| compound | symmetry | system | method | remark | result |
|---|---|---|---|---|---|
| Bi₂CaTe₄ | R3̄m | holes | HSE06 + spin-orbit coupling | - | maximum power factor per unit relaxation time (PF/τ) for Seebeck magnitudes ≥ 100 μV/K at 900 K 11 ×10¹⁰ W/(m K² s) |
| Bi₂Ge₃Te₆ | R3m | conduction electrons | r2SCAN + spin-orbit coupling | The undoped crystal's own electrons and holes change the coefficient by 10 μV/K or more up to 10²⁰ per cm³ at 300 K, up to 10²⁰ at 600 K and up to 10²¹ at 900 K, and the second set's often at heavier doping and lower temperature too. Those values hang on the overlap, and on giving electrons and holes the same relaxation time. r2SCAN can close a real gap. HSE06 gives these bands no gap | largest ratio of power factor to scattering time at 600 K 22 ×10¹⁰ W/(m K² s); largest ratio of power factor to scattering time at 900 K 18 ×10¹⁰ W/(m K² s) |
| Nb₄Sr₅O₁₅ | P3̄c1 | holes | HSE06 + spin-orbit coupling | The holes are so heavy that they may hop rather than move in bands, which the calculation assumes | largest ratio of power factor to scattering time at room temperature 13 ×10¹⁰ W/(m K² s); largest ratio of power factor to scattering time at 600 K 15 ×10¹⁰ W/(m K² s); largest ratio of power factor to scattering time at 900 K 16 ×10¹⁰ W/(m K² s) |
| Mg3V2O8 | Cmce | holes | r2SCAN + spin-orbit coupling | - | largest ratio of power factor to scattering time at 600 K 13 ×10¹⁰ W/(m K² s); largest ratio of power factor to scattering time at 900 K 14 ×10¹⁰ W/(m K² s) |
| Ba5Ta2O9(O2) | C2/c | electrons | r2SCAN + spin-orbit coupling | - | largest ratio of power factor to scattering time at room temperature 6.8 ×10¹⁰ W/(m K² s); largest ratio of power factor to scattering time at 600 K 13 ×10¹⁰ W/(m K² s); largest ratio of power factor to scattering time at 900 K 19 ×10¹⁰ W/(m K² s) |
| 51R-SiC | - | conduction electrons | r2SCAN + spin-orbit coupling | - | largest ratio of power factor to scattering time at room temperature 7.8 ×10¹⁰ W/(m K² s); largest ratio of power factor to scattering time at 600 K 28 ×10¹⁰ W/(m K² s); largest ratio of power factor to scattering time at 900 K 55 ×10¹⁰ W/(m K² s) |
| delafossite YCuO2 | R-3m | holes | HSE06 + spin-orbit coupling | - | largest ratio of power factor to scattering time at 900 K 74 ×10¹⁰ W/(m K² s) |
| Bi₂SiO₅ | C2/c | holes | r2SCAN + spin-orbit coupling | The holes are so heavy that they may hop rather than move in bands, which the calculation assumes | largest ratio of power factor to scattering time at room temperature 12 ×10¹⁰ W/(m K² s); largest ratio of power factor to scattering time at 600 K 16 ×10¹⁰ W/(m K² s); largest ratio of power factor to scattering time at 900 K 16 ×10¹⁰ W/(m K² s) |
| CuYCaS₃ | Cmcm | holes | r2SCAN + spin-orbit coupling | - | maximum power factor per unit relaxation time (PF/τ) for Seebeck magnitudes ≥ 100 μV/K at room temperature 10 ×10¹⁰ W/(m K² s) |
| AlGaBaSe₄ | P4/nbm | conduction electrons | r2SCAN + spin-orbit coupling | - | largest ratio of power factor to scattering time at room temperature 3.1 ×10¹⁰ W/(m K² s); largest ratio of power factor to scattering time at 600 K 12 ×10¹⁰ W/(m K² s) |
| Ta3Ru5B2 | P4/mbm | electrons | HSE06 + spin-orbit coupling | - | largest ratio of power factor to scattering time at 600 K 1.7 ×10¹⁰ W/(m K² s); largest ratio of power factor to scattering time at 900 K 1.8 ×10¹⁰ W/(m K² s) |
| TaVO5 | P21/c | electrons | r2SCAN + spin-orbit coupling | - | largest ratio of power factor to scattering time at room temperature 4.6 ×10¹⁰ W/(m K² s) |
| cubic TaScPb₂O₆ | Fm3̄m | holes | HSE06 + spin-orbit coupling | - | largest ratio of power factor to scattering time at room temperature 9.7 ×10¹⁰ W/(m K² s); largest ratio of power factor to scattering time at 600 K 35 ×10¹⁰ W/(m K² s); largest ratio of power factor to scattering time at 900 K 73 ×10¹⁰ W/(m K² s) |
| ThB2O5 | C2/c | holes | r2SCAN + spin-orbit coupling | - | largest ratio of power factor to scattering time at 900 K 59 ×10¹⁰ W/(m K² s) |
| SnPdSe₃ | C2/m | holes | r2SCAN + spin-orbit coupling | The undoped crystal's own electrons and holes change the coefficient by 10 μV/K or more up to 10¹⁹ per cm³ at 900 K, and the second set's often at heavier doping and lower temperature too. Those values hang on the gap, and on giving electrons and holes the same relaxation time. r2SCAN usually makes a gap too narrow | largest ratio of power factor to scattering time at 900 K 18 ×10¹⁰ W/(m K² s) |
| Zn₄CdSe₅ | R3m | holes | HSE06 + spin-orbit coupling | - | maximum power factor per unit relaxation time (PF/τ) for Seebeck magnitudes ≥ 100 μV/K at 900 K 18 ×10¹⁰ W/(m K² s) |
| Ge₄TeSe₃ | Pmn2₁ | holes | r2SCAN + spin-orbit coupling | The undoped crystal's own electrons and holes change the coefficient by 10 μV/K or more up to 10¹⁸ per cm³ at 600 K and up to 10¹⁹ at 900 K, and the second set's often at heavier doping and lower temperature too. Those values hang on the gap, and on giving electrons and holes the same relaxation time. r2SCAN usually makes a gap too narrow. HSE06 gives these bands a gap of 0.81 eV | largest ratio of power factor to scattering time at 900 K 110 ×10¹⁰ W/(m K² s) |
| InHf₂C MAX phase | - | holes | r2SCAN + spin-orbit coupling | The undoped crystal's own electrons and holes change the coefficient by 10 μV/K or more up to 10²¹ per cm³ at 300 K, up to 10²¹ at 600 K and up to 10²¹ at 900 K, and the second set's often at heavier doping and lower temperature too. Those values hang on the overlap, and on giving electrons and holes the same relaxation time. r2SCAN can close a real gap | largest ratio of power factor to scattering time at room temperature 0.081 ×10¹⁰ W/(m K² s) |
| Pb₅I₂F₈ | R3m | conduction electrons | HSE06 + spin-orbit coupling | - | largest ratio of power factor to scattering time at room temperature 8.8 ×10¹⁰ W/(m K² s); largest ratio of power factor to scattering time at 600 K 11 ×10¹⁰ W/(m K² s); largest ratio of power factor to scattering time at 900 K 11 ×10¹⁰ W/(m K² s) |
| Sn₅TeS₄ | C2/m | holes | r2SCAN + spin-orbit coupling | The undoped crystal's own electrons and holes change the coefficient by 10 μV/K or more up to 10¹⁹ per cm³ at 300 K, up to 10¹⁹ at 600 K and up to 10²⁰ at 900 K, and the second set's often at heavier doping and lower temperature too. Those values hang on the gap, and on giving electrons and holes the same relaxation time. r2SCAN can close a real gap. HSE06 gives these bands no gap | largest ratio of power factor to scattering time at 600 K 36 ×10¹⁰ W/(m K² s); largest ratio of power factor to scattering time at 900 K 69 ×10¹⁰ W/(m K² s) |
| Nb₂SrBa₃O₉ | P6₃/mmc | conduction electrons | r2SCAN + spin-orbit coupling | - | largest ratio of power factor to scattering time at room temperature 18 ×10¹⁰ W/(m K² s); largest ratio of power factor to scattering time at 600 K 29 ×10¹⁰ W/(m K² s); largest ratio of power factor to scattering time at 900 K 33 ×10¹⁰ W/(m K² s) |
| Cd₄MgS₅ | R3m | holes | HSE06 + spin-orbit coupling | - | largest ratio of power factor to scattering time at 600 K 23 ×10¹⁰ W/(m K² s); largest ratio of power factor to scattering time at 900 K 44 ×10¹⁰ W/(m K² s) |
| Sr3AlHO4 | I4/mcm | electrons | HSE06 + spin-orbit coupling | - | largest ratio of power factor to scattering time at room temperature 38 ×10¹⁰ W/(m K² s); largest ratio of power factor to scattering time at 600 K 66 ×10¹⁰ W/(m K² s); largest ratio of power factor to scattering time at 900 K 80 ×10¹⁰ W/(m K² s) |
| CdCu₂SiSe₂S₂ | Fmm2 | holes | HSE06 + spin-orbit coupling | - | largest ratio of power factor to scattering time at room temperature 29 ×10¹⁰ W/(m K² s); largest ratio of power factor to scattering time at 600 K 69 ×10¹⁰ W/(m K² s); largest ratio of power factor to scattering time at 900 K 93 ×10¹⁰ W/(m K² s) |
| SnZrO₄ | I4̄m2 | holes | HSE06 + spin-orbit coupling | - | largest ratio of power factor to scattering time at room temperature 14 ×10¹⁰ W/(m K² s); largest ratio of power factor to scattering time at 600 K 39 ×10¹⁰ W/(m K² s); largest ratio of power factor to scattering time at 900 K 51 ×10¹⁰ W/(m K² s) |
| rhombohedral Bi2Te3 | R-3m | holes | HSE06 + spin-orbit coupling | - | maximum power factor per unit relaxation time (PF/τ) for Seebeck magnitudes ≥ 100 μV/K at 600 K 30 ×10¹⁰ W/(m K² s) |
| kalsilite (AlKSiO₄) | P6₃ | holes | r2SCAN + spin-orbit coupling | - | largest ratio of power factor to scattering time at room temperature 20 ×10¹⁰ W/(m K² s); largest ratio of power factor to scattering time at 600 K 33 ×10¹⁰ W/(m K² s); largest ratio of power factor to scattering time at 900 K 37 ×10¹⁰ W/(m K² s) |
| SnCdCu₂Se₂S₂ | Fmm2 | holes | HSE06 + spin-orbit coupling | - | maximum power factor per unit relaxation time (PF/τ) for Seebeck magnitudes ≥ 100 μV/K at room temperature 11 ×10¹⁰ W/(m K² s) |
| Sr₃BO₃P | P6₃/mmc | holes | HSE06 + spin-orbit coupling | - | largest ratio of power factor to scattering time at 900 K 57 ×10¹⁰ W/(m K² s) |
| SnS₂ | R3̄m | holes | HSE06 + spin-orbit coupling | - | largest ratio of power factor to scattering time at room temperature 46 ×10¹⁰ W/(m K² s); largest ratio of power factor to scattering time at 600 K 83 ×10¹⁰ W/(m K² s); largest ratio of power factor to scattering time at 900 K 110 ×10¹⁰ W/(m K² s) |
| half-Heusler SnPtTi | - | holes | HSE06 + spin-orbit coupling | - | largest ratio of power factor to scattering time at room temperature 13 ×10¹⁰ W/(m K² s); largest ratio of power factor to scattering time at 600 K 36 ×10¹⁰ W/(m K² s); largest ratio of power factor to scattering time at 900 K 63 ×10¹⁰ W/(m K² s) |
| PdNa₂C₂ | P3̄m1 | holes | HSE06 + spin-orbit coupling | - | largest ratio of power factor to scattering time at room temperature 39 ×10¹⁰ W/(m K² s); largest ratio of power factor to scattering time at 600 K 99 ×10¹⁰ W/(m K² s); largest ratio of power factor to scattering time at 900 K 140 ×10¹⁰ W/(m K² s) |